First-principles data

Task: estimate the LAK on r2SCAN geometries result for an O atom (bonded to 1 In, 1 Ga and 1 Zn; 2.79 Å from the defect) at an O vacancy holding one H (charge -1; as H on metal; the missing O was bonded to 1 In and 2 Ga; nearest metals Ga at 1.6 Å, In at 2.3 Å, Ga at 2.6 Å, Zn at 3.5 Å and Ga at 3.5 Å) in InGaZnO4 in a low-density amorphous state at 5.53 g/cm³ (remark: such values missed their lab check; a learned potential made the glass; metals trap two of the electrons, and in HSE06 such forms are almost never as stable as charge +1; includes a lasting rearrangement of the glass).
Answer: quadrupole coupling C_Q of ¹⁷O 4.39 MHz